Calculated properties

## diamond cubic Si, interstitial iridium atom, charge 0, spin 1/2, about Cs symmetry, nucleus: Ir with 6 Si at 2.33 to 2.44 Å, part of the defect, 2.33 Å from the atom with the most spin
DD-PBE0 on HSE06 geometries results
remark: transition-metal guests' couplings missed their lab check; much of the isotropic part may be the PAW potential's error; the PAW potential made test molecules' isotropic parts too large; the orbital term is left out, and may be large; the isotropic part lacks core polarization
isotropic ¹⁹³Ir hyperfine coupling a: -29.6 MHz

## Al/Ir-terminated IrAl(110) with adsorbed HCHO
detailed balance with unit sticking on RPBE//rev-vdW-DF2 results
remark: the same calculation in rev-vdW-DF2 missed its lab check on binding energies
log10(kd/s⁻¹) for desorption at 200 °C: 12.3
log10(kd/s⁻¹) for desorption at 300 °C: 13.2
log10(kd/s⁻¹) for desorption at 400 °C: 13.8

## protolytic elimination of HCl from Al(CH3)2Cl + H2O2 to form Al(CH3)2(OOH) in the gas phase
collision-limit rate theory on ωB97M-V//ωB97X-D3(BJ) results
remark: this method missed its lab check on rates; no saddle was found, and the real rate may be far lower
decadic logarithm of an upper limit on the reaction rate constant in cm³ per molecule per second at 100 °C in the high-pressure limit: -13.0
decadic logarithm of an upper limit on the reaction rate constant in cm³ per molecule per second at 200 °C in the high-pressure limit: -12.4
decadic logarithm of an upper limit on the reaction rate constant in cm³ per molecule per second at 300 °C in the high-pressure limit: -12.0
decadic logarithm of an upper limit on the reaction rate constant in cm³ per molecule per second at 400 °C in the high-pressure limit: -11.7

## amorphous InGaZnO4 with 6.9 OH per nm², Si atom (bonded to 4 F, and to O of the surface) of intact adsorbed SiF4, coverage 0.86 per nm²
r²SCAN+rVV10 results
remark: one small patch, and a learned potential made the glass; the surface is metastable, as it has a lower form; a bond of the surface opens
shortest Si–F bond length: 1.59 Å
length of the longest silicon–fluorine bond: 1.82 Å
r(Si_ads–O_surf): 1.64 Å
Δz above the uppermost heavy atom of the adsorbate-free surface: 0.4 Å